Simulation summary

When N_O in M-YNbO4 (site 8f at 0.25 0.47 0.2) is calculated with HSE06 hybrid DFT, the (+3/+2) triple donor level above the valence band is 1.08 eV and the (+3/+2) triple donor level below the conduction band is 4.16 eV.